First-principles data

[RPBE ΔSCF on r2SCAN+rVV10 geometries] (2×2)-O/Ru(0001) (0.25 ML, hcp hollow), N atom (bonded to 2 H and C, and to Ru of the surface; donating 2 H bonds to O) of intact adsorbed tBuNH2, coverage 0.99 × 10¹⁴ cm⁻² (remark: its lab check passed, but had no case like this): Fermi-referenced N 1s XPS binding energy calibrated to a single measured peak = 399.27 eV
[PBEsol ΔSCF on r2SCAN+rVV10 geometries] β-Si₃N₄ (0001) with surface densities of 6.0 nm⁻² for NH₂ and 6.0 nm⁻² for NH, surface N atom (bonded to 2 H and Si, and to Si of the adsorbate; donating an H bond to N; level with the adsorbate-free surface's top heavy atom) beside intact adsorbed SiF2, coverage 0.67 × 10¹⁴ cm⁻² (remark: its lab check passed, but had no case like this; at best metastable, as a reacted form is lower): E_B(N 1s) (adsorbate-free surface E_vac = 0, calibrated to one experimental line) = 402.96 eV, ΔBE(N 1s) vs. the substrate peak = 2.41 eV